Crystal, System, Method, Remark, Initial-state O 1s binding-energy shift (relative to its element's mean in the defect-free film) [eV], Initial-state O 1s binding-energy shift (relative to the same atom without the defect) [eV]
amorphous Ga-Zn oxide (Ga:Zn = 5:1), "O atom (bonded to 3 Ga; 3.82 Å from the defect) at interstitial H (charge -1; as a hydroxyl; nearest metals Zn at 2.5 Å, Ga at 2.5 Å, Zn at 2.6 Å, Ga at 2.8 Å and Ga at 3.0 Å)", DFT-r2SCAN, "not checked against measurements; a learned potential made the glass; metals trap two of the electrons; without the cell's charged background, about 0.2 eV higher per unit of positive charge; with the core hole its sign may differ", 0.39, 0.10
"In-Ga-Zn oxide (amorphous, 1:4:1 metal atomic ratio)", "O atom (bonded to 3 Ga; 1.77 Å from the defect) at an O vacancy (charge +2; the missing O was bonded to 3 Ga; nearest metals Ga at 2.4 Å, Ga at 2.8 Å, Ga at 2.9 Å, Ga at 3.2 Å and Ga at 3.3 Å)", DFT-r2SCAN, "not checked against measurements; a learned potential made the glass; includes a lasting rearrangement of the glass; without the cell's charged background, about 0.2 eV higher per unit of positive charge; with the core hole its sign may differ", 0.37, 0.28